Compound	Case	Method	Remark	C_Q(¹⁷O) [MHz]
amorphous indium gallium zinc oxide with an atomic ratio of In:Ga:Zn = 1:1:2	O atom (bonded to 1 In, 1 Ga and 2 Zn; 3.32 Å from the defect) at interstitial H (charge +1; as a hydroxyl; nearest metals Zn at 2.5 Å, Zn at 2.6 Å, In at 2.7 Å, In at 2.8 Å and Ga at 2.9 Å)	LAK on r2SCAN geometries	such values missed their lab check; a learned potential made the glass; includes a lasting rearrangement of the glass	-2.82
amorphous indium zinc oxide with an atomic In:Zn ratio of 1:1	O atom (bonded to 2 In and 1 Zn; to 3 In and 1 Zn without the defect; 3.85 Å from the defect) at an O vacancy holding two H (charge 0; as two H on metals; the missing O was bonded to 2 In and 1 Zn; nearest metals Zn at 1.9 Å, In at 2.0 Å, In at 2.1 Å, In at 3.1 Å and In at 3.4 Å)	HSE06 on r2SCAN geometries	such values missed their lab check; a learned potential made the glass; includes a lasting rearrangement of the glass	-3.62
amorphous indium gallium zinc oxide with an atomic ratio of In:Ga:Zn = 3:1:2	O atom (bonded to 3 In and 1 Zn at 2.09 to 2.31 Å), defect-free, quenched sample 7	HSE06 on r2SCAN geometries	such values missed their lab check; a learned potential made the glass	-2.30
a-InGaZnO4	O atom (bonded to 1 In, 1 Ga and 1 Zn; 2.94 Å from the defect) at interstitial H (charge -1; as H on metal; nearest metals In at 1.9 Å, In at 2.0 Å, Zn at 3.3 Å, Zn at 3.3 Å and Ga at 3.3 Å)	HSE06 on r2SCAN geometries	such values missed their lab check; a learned potential made the glass; usually not the lowest form at this charge; the sign means little, as η is near 1	4.12